Na5MnZr2F15 in Cmcm by r²SCAN+U -> mean Bader charge (Na) 0.92 e, mean Bader charge (Mn) 1.66 e, mean Bader charge (Zr) 2.87 e, mean Bader charge (F) -0.80 e
NpPbTl2S4 in P2/m by r²SCAN+rVV10 shifted to the HSE06 gap -> refractive index at long wavelengths 2.85, electronic permittivity 8.11, refractive index at 589 nm 3.15, birefringence at long wavelengths 0.061, birefringence at 589 nm 0.138, onset of direct absorption at 1 per μm 1.79 eV